We ran DFT-r2SCAN on the Cu-O pair (Cu on Rh's site and interstitial O) in Rh (Fm-3m) (108-site supercell, 3.17 Å apart, sharing 2 host neighbours, O beside 4 Rh) and found that its change in the relaxation volume on pairing is 0.1 Å³, its largest displacement of a host atom is 0.27 Å, its Bader charge of Cu is 0.22 e, its shortest Cu-Rh distance is 2.67 Å, its displacement of Cu off the lattice site is 0.02 Å and its Bader charge of O is -0.85 e.

We ran DFT-r2SCAN on the Ru_Mo–S_Mo defect pair in cubic molybdenum (#229) (108-site supercell, 3.00 Å apart on lattice sites 2.73 Å apart, no shared host neighbours) and found that its change in the relaxation volume on pairing is 0.0 Å³, its largest displacement of a host atom is 0.05 Å, its Bader charge of Ru is -0.76 e, its shortest Ru-Mo distance is 2.67 Å, its displacement of Ru off the lattice site is 0.04 Å and its Bader charge of S is -1.02 e.